Simulation summary

At the PBE+D3 level, Pb on the Li site (Pb_Li) in LiB4Ge [Pmmm] (1 in 4) (remark: doubtful: it includes the strain energy of another functional's geometry) shows a substitutional energy of 2.32 eV. At the DFT (PBE) level, Zr substituting for In in In2GaAlO6 [P-6m2] (1 in 6) shows a substitutional energy of -3.79 eV. According to DFT (PBEsol), Sb substituting for Sn in AgCuNiSn [F-43m] (1 in 8) has a substitutional energy of 0.29 eV. At the PET-OMat-S (machine-learned potential) level, W on the Nb site (W_Nb) in NbP [I41md] (1 in 18) shows a substitutional energy of 1.12 eV. At the r2SCAN meta-GGA level, As on the Se site (As_Se) (site 3 of 4) in a sheet of Ta3CrSe8 (1 in 24) (remark: doubtful: it includes the strain energy of another functional's geometry) shows a substitutional energy of 1.08 eV. According to PBE+rVV10L, Ta on the Ti site (Ta_Ti) in Ti2AuCuSi4 [P-4m2] (1 in 8) (remark: doubtful: it includes the strain energy of another functional's geometry) has a substitutional energy of 0.31 eV. According to DFT (PBE), As on the Sn site (As_Sn) in Au2In3Sn [R3m] (1 in 4) (remark: doubtful: it includes the strain energy of another functional's geometry) has a substitutional energy of 0.59 eV. At the PET-OMAD-S (machine-learned potential) level, Sn on the Sb site (Sn_Sb) in GaSb (1 in 16) shows a substitutional energy of 0.62 eV. At the optB88-vdW level, Cl on the Se site (Cl_Se) (site 3 of 3) in HfTiSSe3 [P3m1] (1 in 12) (remark: doubtful: it includes the strain energy of another functional's geometry) shows a substitutional energy of -1.05 eV. According to DFT (PBE), C on the N site (C_N) in Hf3ZnN [Cmcm] (1 in 6) has a substitutional energy of 1.50 eV. At the r2SCAN meta-GGA level, S on the P site (S_P) (site 4 of 5) in Ga3Al2P5 [Cm] (1 in 15) (remark: doubtful: it includes the strain energy of another functional's geometry) shows a substitutional energy of 0.63 eV. According to DFT-LDA, Al on the Hg site (Al_Hg) in β-HgS (1 in 16) (remark: doubtful) has a substitutional energy of -1.61 eV. According to PBE+D3(BJ), Cl substituting for Se (next to 1 Pt and 2 Sn) in Sn3PtS6Se2 [P1] (1 in 4) has a substitutional energy of -0.24 eV. At the r2SCAN meta-GGA level, Bi on the Ti site (Bi_Ti) (site 1 of 3) in HfTi3O8 [Cm] (1 in 9) shows a substitutional energy of 7.80 eV. At the DFT (PBEsol) level, Hf substituting for Si in stishovite (SiO2) [P42/mnm] (1 in 8) (remark: doubtful) shows a substitutional energy of -0.18 eV. According to DFT (PBE), P substituting for N (next to 2 Hf and 4 Ti) in HfTi4N5 [C2/m] (1 in 15) (remark: doubtful) has a substitutional energy of 3.59 eV. At the DFT (PBEsol) level, In on the Zn site (In_Zn) (next to 3 S and 1 Se) in CdZn2S2Se [P3m1] (1 in 8) shows a substitutional energy of 1.21 eV. According to PBEsol+D3(BJ), Cd on the Ga site (Cd_Ga) (site 1 of 2) in epsilon-GaSe (1 in 16) (remark: doubtful: it includes the strain energy of another functional's geometry) has a substitutional energy of 1.11 eV. At the DFT (PBEsol) level, Pd on the Ir site (Pd_Ir) in C15 YIr2 (1 in 16) shows a substitutional energy of 0.00 eV. At the MACE-MPA-0 (machine-learned potential) level, Au on the Ca site (Au_Ca) in CaMgF4 [I41md] (1 in 4) shows a substitutional energy of 9.57 eV. At the DFT (PBEsol) level, As on the S site (As_S) in BaNa2S2 [P-3m1] (1 in 12) shows a substitutional energy of 3.28 eV. According to PET-OMat-S (machine-learned potential), substitutional Si (Si_C) in C [Fd-3m] (1 in 54) has a substitutional energy of 4.28 eV. At the PET-MAD-S 1.6 (machine-learned potential) level, Ti on the Hf site (Ti_Hf) in HfZrCN [R3m] (1 in 7) shows a substitutional energy of 0.31 eV. According to SevenNet-l3i5 (machine-learned potential), Br substituting for Te in wurtzite ZnTe [P63mc] (1 in 18) has a substitutional energy of -0.28 eV. At the PET-MAD-S 1.6+D3(BJ) (machine-learned potential) level, As substituting for Se (next to 2 Pt and 1 Sn) in SnPtS2Se2 [Pm] (1 in 8) (remark: doubtful: it relaxed to a cell whose proportions differ from the given one's by over 8%) shows a substitutional energy of 0.77 eV. According to vdW-DF-cx, Ca substituting for Mg in Mg8SiGe3 [Pm-3m] (1 in 16) (remark: doubtful: it includes the strain energy of another functional's geometry) has a substitutional energy of -0.46 eV. At the RPBE level, S on the Sb site (S_Sb) (site 2 of 2) in Ga4Sb3Bi [P-4m2] (1 in 12) (remark: doubtful: it includes the strain energy of another functional's geometry) shows a substitutional energy of -0.04 eV. According to DFT-LDA, B substituting for Si (site 2 of 3) in GeSi5C5Sn [R3] (1 in 10) (remark: doubtful: it includes the strain energy of another functional's geometry) has a substitutional energy of 1.37 eV. According to DFT-LDA, Si on the Al site (Si_Al) (6-fold site) in Al2O3 [R3m] (1 in 14) (remark: doubtful: it includes the strain energy of another functional's geometry) has a substitutional energy of 4.47 eV. According to DFT (PBEsol), Ge substituting for Si in NaAlSi [P4/nmm] (1 in 8) has a substitutional energy of -0.29 eV. According to DFT (PBEsol), Zn on the Al site (Zn_Al) (site 3 of 5) in WMoAl10 [P312] (1 in 30) (remark: doubtful: it includes the strain energy of another functional's geometry) has a substitutional energy of 0.41 eV. At the PET-MAD-S 1.6 (machine-learned potential) level, In on the Ge site (In_Ge) in GeSb2Te4 [R-3m] (1 in 4) shows a substitutional energy of -0.98 eV.